4H-SiC, missing C atom neighboring O at the C position, on the hexagonal site of C and the quasi-cubic site of C, net spin 0 μB at charge 0 and 1 μB at charge -1, in a metastable form at charge 0; r²SCAN (remark: such values missed their lab check); spectral width of the emission at T = 0 K (h⁺ capture, initial q = -1) 0.37 eV